DFT results

Crystal, Space group, Theory, Shear elastic modulus [GPa], Tensile modulus [GPa]
scandium telluride Sc2Te, "Pnma, orthorhombic", r2SCAN+rVV10, 44, 110